Simulation summary

formula & space group & case & functional & remark & result \\
\hline
AgCu2PTe4 & Aem2 & - & TASK & - & electronic density of states near the Fermi level (within about 0.4 eV) 0.435 states/eV per atom \\
HfZrFe4 & #164 & - & HSE06 & - & calculated band gap 0.00 eV \\
C6Br4O6Ru2 & #12 & - & HSE06+D3 & - & calculated lowest direct bandgap 3.588 eV \\
C14H20MnN2O10 & #2 & - & r2SCAN+D3(BJ) & - & enthalpy of formation -0.62 eV/atom \\
stannite Cu2HgSiTe4 & - & -2% strain applied along the [100] axis & HSE06 & - & volume 28.0 Å^3/atom \\
Cu5Ge & #155 & - & HSE06 & - & volume 12.4 Å^3/atom \\
K4BeAsP & R3m & - & PBEsol & - & enthalpy of formation -0.37 eV/atom \\
PbNiBiF & #129 & -0.75% strain applied along the [001] axis & HSE06 & - & calculated band gap 0.00 eV \\
TaW3S5Te3 & #156 & -2.25% (0001) biaxial strain & HSE06+D3(BJ) & - & electronic density of states near the Fermi level (within about 0.4 eV) 0.165 states/eV per atom \\
AuOF & #12 & - & LDA & doubtful: it includes the strain energy of another functional's geometry & enthalpy of formation -0.37 eV/atom \\
C4Cl3CoO4Ge & #146 & P = 1.5 GPa & HSE06+D3(BJ) & - & volume 17.4 Å^3/atom \\
In4Sn4Bi3Sb & #215 & P = 2 GPa & HSE06 & doubtful & electronic density of states near the Fermi level (within about 0.4 eV) 0.235 states/eV per atom \\